DFT results

With r2SCAN meta-GGA, we obtain for Cd_Ti in Cr3Si-type PtTi₃ (1 in 24) a unit-cell parameter a of 5.033 angstrom, an average bond length at the dopant site (14 nearest neighbors) of 2.959 angstrom and an atomic volume change ΔΩ/Ω_0 of 0.644 %.